First-principles data

Formula, System, Theory, Remark, In 1s BE shift (initial state only) vs. mean In BE of the defect-free film [eV], Initial-state In 1s core-level binding energy shift relative to the same atom in the defect-free structure [eV]
amorphous 5:1:6 indium-gallium-zinc oxide, "In atom (bonded to 6 O; 3.90 Å from the defect) at an O vacancy (charge +2; the missing O was bonded to 1 In and 2 Zn; nearest metals In at 2.2 Å, Zn at 2.7 Å, Zn at 2.8 Å, Zn at 2.8 Å and Zn at 3.0 Å)", DFT (r2SCAN), "not checked against measurements; a learned potential made the glass; includes a lasting rearrangement of the glass; without the cell's charged background, about 0.2 eV higher per unit of positive charge; with the core hole its sign may differ", -0.69, -0.30
amorphous In-Zn oxide (In:Zn = 5:1), "In atom (bonded to 5 O; 3.63 Å from the defect) at interstitial H (charge -1; as H on metal; nearest metals In at 1.8 Å, In at 1.9 Å, Zn at 2.2 Å, Zn at 3.5 Å and In at 3.5 Å)", DFT (r2SCAN), "not checked against measurements; a learned potential made the glass; usually not the lowest form at this charge; without the cell's charged background, about 0.2 eV higher per unit of positive charge; with the core hole its sign may differ", 0.22, 0.04
amorphous 2:1:3 indium-gallium-zinc oxide, "In atom (bonded to 6 O; 3.71 Å from the defect) at an O vacancy (charge +2; the missing O was bonded to 2 Ga and 2 Zn; nearest metals Ga at 1.9 Å, Zn at 2.4 Å, Ga at 2.4 Å, Zn at 2.5 Å and Zn at 3.6 Å)", DFT (r2SCAN), "not checked against measurements; a learned potential made the glass; includes a lasting rearrangement of the glass; without the cell's charged background, about 0.2 eV higher per unit of positive charge; with the core hole its sign may differ", 0.44, 0.21
amorphous In2O3, "In atom (bonded to 5 O; 3.16 Å from the defect) at an O vacancy holding two H (charge +2; as one H on metal and a hydroxyl; the missing O was bonded to 4 In; nearest metals In at 2.1 Å, In at 2.1 Å, In at 2.4 Å, In at 2.6 Å and In at 3.5 Å)", DFT (r2SCAN), "not checked against measurements; a learned potential made the glass; without the cell's charged background, about 0.2 eV higher per unit of positive charge; with the core hole its sign may differ", 0.49, 0.13
InGaZnO4 in a low-density amorphous state at 5.24 g/cm³, "In atom (bonded to 5 O; 3.74 Å from the defect) at an O vacancy with one H 2.3 Å away (charge +1; as H on metal; the missing O was bonded to 1 In, 1 Ga and 1 Zn; the metals nearest to the vacant site are In at 2.1 Å, Zn at 2.4 Å, Ga at 3.3 Å, In at 3.5 Å and Zn at 3.7 Å)", DFT (r2SCAN), "not checked against measurements; a learned potential made the glass; includes a lasting rearrangement of the glass; without the cell's charged background, about 0.2 eV higher per unit of positive charge; with the core hole its sign may differ", -0.51, -0.23
amorphous indium gallium oxide with an atomic In:Ga ratio of 2:1, "In atom (bonded to 6 O; 3.16 Å from the defect) at interstitial H (charge -1; as H on metal; nearest metals In at 1.8 Å, In at 2.3 Å, Ga at 2.5 Å, In at 3.2 Å and Ga at 3.5 Å)", DFT (r2SCAN), "not checked against measurements; a learned potential made the glass; usually not the lowest form at this charge; without the cell's charged background, about 0.2 eV higher per unit of positive charge; with the core hole its sign may differ", -0.24, -0.08
amorphous 4:1:1 indium-gallium-zinc oxide, "In atom (bonded to 6 O; 2.79 Å from the defect) at interstitial H (charge +1; as a hydroxyl; nearest metals Ga at 2.7 Å, Ga at 2.7 Å, In at 2.8 Å, In at 2.8 Å and In at 3.0 Å)", DFT (r2SCAN), "not checked against measurements; a learned potential made the glass; without the cell's charged background, about 0.2 eV higher per unit of positive charge; with the core hole its sign may differ", 0.23, 0.28
amorphous indium gallium oxide with an atomic In:Ga ratio of 1:2, "In atom (bonded to 6 O; to 5 O without the defect; 2.04 Å from the defect) at an O vacancy with one H 4.3 Å away (charge +1; as H on metal; the missing O was bonded to 1 In and 2 Ga; the metals nearest to the vacant site are Ga at 1.9 Å, In at 2.0 Å, Ga at 2.3 Å, In at 2.9 Å and Ga at 3.5 Å)", DFT (r2SCAN), "not checked against measurements; a learned potential made the glass; without the cell's charged background, about 0.2 eV higher per unit of positive charge; with the core hole its sign may differ", 0.08, 0.09